First-principles data

formula  system  method  remark  result
the aqueous cleavage of the Ti-O bond of Ti(OH)3-OTi(OH)3 (a cluster model of TiO2) by H2SO4  3 further explicit waters, etchant at 1 mol/L, its parts already together, a path on which the metal first binds the new group  ωB97M-V/C-PCM//B3LYP-D4  this method missed its lab check; a lower path may exist; the metal has fewer neighbors than in many solids, so may react far more easily than its film; the metal may hold too few waters; ωB97M-V's barriers on metals are below measured ones; forms with a further bridge, which can be much lower, were left out  free energy of activation ΔG_act (25 °C, max. rise from reactants or any prior minimum) 52.3 kJ/mol; log10 k (Eyring, per bond, k in s⁻¹, 25 °C, 1 M preassociated etchant) 3.6
Si(GeH3)(OH)2-H + OH⁻ (aqueous Si-H cleavage, SiGe cluster model)  3 additional explicit water molecules, 1 M etchant, associative pathway, not the lowest path found  LC-ωPBE-D3(BJ)/SMD//B3LYP-D4  this method missed its lab check  free energy of activation ΔG_act (25 °C, max. rise from reactants or any prior minimum) 50.5 kJ/mol
the aqueous cleavage of the Si-O bond of Si(OSiH3)(OH)2-OH (a cluster model of SiO2) by HF with H3O⁺  3 further explicit waters, etchant at 1 mol/L, its parts already together, associative path  ωB97M-V/SMD//B3LYP-D4  this method missed its lab check  free energy of activation ΔG_act (25 °C, max. rise from reactants or any prior minimum) 63.8 kJ/mol; log10 k (Eyring, per bond, k in s⁻¹, 25 °C, 1 M preassociated etchant) 1.6
the aqueous cleavage of the Si-O bond of Si(CH3)(OH)2-OH (a cluster model of a low-k organosilicate) by H3PO4  3 further explicit waters, etchant at 1 mol/L, an alternative to the lowest path found, associative path  PBE0-D3(BJ)/SMD//B3LYP-D4  this method missed its lab check  free energy of activation ΔG_act (25 °C, max. rise from reactants or any prior minimum) 76.0 kJ/mol
acidic hydrolysis of SiCl2(OH)-Cl with H3O⁺ in aqueous solution (Si–Cl bond scission)  3 additional explicit water molecules, 1 M etchant, associative mechanism  DLPNO-CCSD(T)/CBS//B3LYP-D4 plus ωB97M-V/SMD solvation  this method missed its lab check; probably too high, as the hydronium must stay beside the bond  free energy of activation ΔG_act (25 °C, max. rise from reactants or any prior minimum) 78.6 kJ/mol; log10 k (Eyring, per bond, k in s⁻¹, 25 °C, 1 M etchant) -1.0
aqueous Si-C hydrolysis of low-k OSG (cluster model SiF3-CH3)  neat H₂O, 4 added explicit H₂O, associative route other than the lowest-lying one located  ωB97M-V/SMD//B3LYP-D4  this method missed its lab check  free energy of activation ΔG_act (25 °C, max. rise from reactants or any prior minimum) 154.5 kJ/mol
the aqueous oxidation of the Ge-H bond of Ge(GeH3)2(SiH3)-H (a cluster model of SiGe) by HO2⁻  3 further explicit waters, etchant at 1 mol/L, one-step oxidation  PBE0-D3(BJ)/SMD//B3LYP-D4  this method missed its lab check; B3LYP-D4 and ωB97M-V disagree, so the saddle may be misplaced; ωB97M-V's barriers for Ge and SiGe are far above those from measured etch rates  free energy of activation ΔG_act (25 °C, max. rise from reactants or any prior minimum) 101.7 kJ/mol; log10 k (Eyring, per bond, k in s⁻¹, 25 °C, 1 M etchant) -5.0
aqueous cleavage of the Si-Ge bond of SiH-Ge at a corner of a ten-atom cage cut from silicon and capped with H, as on a (111) face, with Si elsewhere (a cluster model of SiGe) by OH⁻  3 additional explicit water molecules, 1 M etchant, direct pathway without adduct formation  LC-ωPBE-D3(BJ)/SMD//B3LYP-D4  this method missed its lab check; ωB97M-V's barriers for Ge and SiGe are far above those from measured etch rates  free energy of activation ΔG_act (25 °C, max. rise from reactants or any prior minimum) 62.5 kJ/mol; log10 k (Eyring, per bond, k in s⁻¹, 25 °C, 1 M etchant) 1.9